DFT results

PBEsol run on tetragonal Ba2YBiO6 (space group No. 123) finished: unit cell dimension a = 6.046 Å, c lattice constant = 4.341 Å, density = 6.995 g/cc, average nearest-neighbor distance = 2.288 Å
LDA run on rhombohedral Cd2AsI (space group No. 160) finished: formation energy = -0.28 eV per atom
PBEsol run on tetragonal HgPbS2 (space group No. 123) finished: compression modulus = 66 GPa
PBE run on Ru3AgS3 (space group P63/m) finished: density of states N(E) averaged over approximately EF ± 0.4 eV = 0.774 states/eV per atom
PBEsol run on trigonal MgZnPI (space group No. 156), +0.8% biaxial strain in the (0001) plane finished: E(ε) − E(0) = 0.970 meV per atom, average in-plane stress (tensile positive) = 0.758 GPa
LDA run on trigonal Y2Li2MgSn (space group No. 156), on the lattice of Y2Ag2MgSn finished: density of states N(E) averaged over approximately EF ± 0.2 eV = 0.885 states/eV per atom
PBEsol run on trigonal ordered Si0.5Ge0.5 (space group No. 156) finished: unit cell dimension a = 3.932 Å, c lattice constant = 9.610 Å, density = 3.898 g/cc, average nearest-neighbor distance = 2.386 Å, shortest Si–neighbor distance in the first coordination shell = 2.346 Å, distance from Si to its farthest first-shell neighbor = 2.408 Å
MACE-MPA-0 (machine-learned potential) run on trigonal Ti2Co2NiSi4 (space group No. 156), +1.5% biaxial strain in the (11-20) plane, other dimensions held finished: E(ε) − E(0) = 6.396 meV per atom, average in-plane stress (tensile positive) = 4.725 GPa
rSCAN run on tetragonal VMoO5 (space group No. 85) finished: total magnetic moment per atom = 0.14 μ_B/atom
optB88-vdW run on trigonal CoCu (space group No. 156), -0.75% biaxial strain in the (0001) plane finished: density of states N(E) averaged over approximately EF ± 0.2 eV = 0.734 states/eV per atom, spin polarization P close to the Fermi level = -53.38 %, maximum site-projected spin moment = 1.554 μ_B, E(ε) − E(0) = 1.321 meV per atom, average in-plane stress (tensile positive) = -2.771 GPa
PBE run on triclinic ordered MgSn0.25Ge0.25Si0.5N2 (space group No. 1) finished: electron effective mass m* = 0.30 m_0
vdW-DF run on tetragonal IrCoAl2 (space group No. 123), on the lattice of IrRhAl2 finished: total magnetic moment per atom = 0.07 μ_B/atom